Simulation summary

[r2SCAN+U] SrNiF5 (P212121): hole mass (along c) = 3.3 m_e, hole mass (along b) = 3.8 m_e, hole mass (along a) = 4.8 m_e
[DFT-r2SCAN] MnNi₃Se₄ (P4̄3m): energy of formation = -0.39 eV/atom